Simulation summary

With DFT-r2SCAN, we obtain for Pd2BeSi (space group P21) a ΔEf of -0.54 eV per atom.
With DFT-r2SCAN, we obtain for Th4Ir4Pd3Pt (space group #47) a ΔEf of -0.95 eV per atom.
With DFT-r2SCAN, we obtain for AgSH (silver hydrosulfide) (space group #198) a ΔEf of -0.11 eV per atom.
Calculations on Ca2Pt9B5 (space group #8) with DFT-r2SCAN yield a ΔEf of -0.57 eV per atom.
Calculations on CsRb3F4 (space group #221) with DFT-PBE yield a ΔEf of -2.63 eV per atom.
With DFT-PBE, we obtain for Mn2OS (space group #26) a ΔEf of -0.99 eV per atom.
Calculations on Na2CoCl4 (sodium tetrachlorocobaltate) (space group #62) with r²SCAN+rVV10 yield a ΔEf of -1.67 eV per atom.
Calculations on CaBiF7 (space group Pmmn) with DFT-r2SCAN yield a ΔEf of -2.75 eV per atom.
With DFT-r2SCAN, we obtain for PaNiGe (space group #216) a ΔEf of -0.57 eV per atom.
Calculations on BaSrTiO4 (space group P21) with DFT-r2SCAN yield a ΔEf of -3.23 eV per atom. Experimentally, BaSrTiO4 (phase not stated) has a formation enthalpy of -2276.1 kJ/mol.
Calculations on Li4SrN2 (space group I41/amd) with DFT-r2SCAN yield a ΔEf of -0.53 eV per atom.
Calculations on Rb2GeO3 (space group #15) with r²SCAN+U yield a ΔEf of -1.93 eV per atom.
With r²SCAN+rVV10, we obtain for half-Heusler ErPdSb a ΔEf of -1.24 eV per atom.
Calculations on La2Cr3Au9 (space group #115) with DFT-PBE yield a ΔEf of -0.38 eV per atom.
Calculations on W3Tc (space group #223) with DFT-r2SCAN yield a ΔEf of 0.06 eV per atom.
With r²SCAN+rVV10, we obtain for Cs2NaLiBr4 (space group #123) a ΔEf of -1.81 eV per atom.